Calculated properties

compound; space group; case; theory; electron affinity [eV]
TiBr2; C2/m; sheet, 3 layers; r²SCAN+D3(BJ); 4.23
orthorhombic In3P2As(100) surface; Pmn21; thickness t = 10.5 Å; PBEsol; 4.15